Computed values

DFT (r2SCAN) predicts that an In atom (with a share of the trapped electrons; neighbours O at 2.15 and 2.28 Å; nearest metal In at 3.42 Å; 3.87 Å from the defect) at an O vacancy holding one H (charge -1; as H on metal; the missing O was bonded to 1 Ga and 2 Zn; nearest metals Ga at 1.8 Å, Zn at 2.3 Å, Zn at 2.7 Å, In at 3.1 Å and Ga at 3.8 Å) in InGaZnO4 (amorphous, low density, 4.75 g/cm³) (remark: such values missed their lab check, which had only other elements; a learned potential made the glass; metals trap two of the electrons, and in HSE06 such forms are almost never as stable as charge +1; the sign means little, as η is near 1) has a QCC C_Q for In-115 of 392 MHz and an EFG asymmetry parameter η of 0.90.